First-principles data

## Au8Rh (I4/mmm, no. 139)
PET-OMat-S (machine-learned potential) results
VRH shear modulus G: 17.30 GPa
Hill Young's modulus EH: 49.91 GPa
c11: 174.9 GPa
c12: 121.3 GPa
c13: 139.6 GPa
c33: 155.7 GPa

## BBa2Ge2Ir2 (C2/m, no. 12)
PET-OMAD-S (machine-learned potential) results
VRH shear modulus G: 29.90 GPa
Hill Young's modulus EH: 75.94 GPa
ν_VRH: 0.270
longitudinal sound speed in the polycrystalline material: 3.324 km/s
shear sound speed (polycrystalline): 1.866 km/s
Debye temperature ΘD from the average sound velocity: 218.9 K

## AsSc2Se (P63/mmc, no. 194)
PET-OMAD-S (machine-learned potential) results
VRH shear modulus G: 50.84 GPa
Hill Young's modulus EH: 127.0 GPa
c11: 132.5 GPa
c12: 51.93 GPa
c13: 60.05 GPa
c33: 153.9 GPa

## ordered Mg0.5Cd2.5Y4Ag (I4/mmm, no. 139)
PET-MAD-S 1.6 (machine-learned potential) results
VRH shear modulus G: 29.48 GPa
Hill Young's modulus EH: 75.93 GPa
maximum zone-centre phonon frequency ω_max of the modelled cell: 225.2 1/cm
ΔE_mix vs. P4/mmm Mg3Y4Ag and P4/mmm Cd3Y4Ag: 0.532 meV atom⁻¹
ν_VRH: 0.288
longitudinal sound speed in the polycrystalline material: 4.020 km/s